First-principles data

Calculations on a (110)-oriented surface of Bi2MgSn (space group I-42d) (film 7.1 angstroms in thickness) with HSE06 yield a calculated band gap of 0.5 eV.
Calculations on IrNiScTi (space group F-43m) with rMS-RPBEl yield a calculated band gap of 0.0 eV.
With LDA, we obtain for the (110) surface of ScNbCo2 (space group P4/mmm) (4.3 Å film) a calculated band gap of 0.0 eV.
Calculations on a (100)-oriented surface of CdO6SnW (space group P42nm) (film 4.8 angstroms in thickness) with GAM yield a calculated band gap of 2.7 eV.
Calculations on AlIn4Sb5 (space group I-4m2) with r2SCAN+rVV10 yield a calculated band gap of 0.5 eV.
Calculations on a slab model of the (101) surface of H2Ra2Te (~8 Å thick, indexed on the ordered crystal's axes, outermost H replaced by F) with HSE06 yield a calculated band gap of 2.1 eV.
With HSEsol, we obtain for a slab model of the (100) surface of Sc2Se (thickness of about 7 Å, with substitution of the outermost Sc by Lu) a calculated band gap of 0.0 eV.
As measured, BMn (Pnma) has a band gap of 0 eV (a metal, no gap). With PBEsol, we obtain for beta-BMn a calculated band gap of 0.0 eV.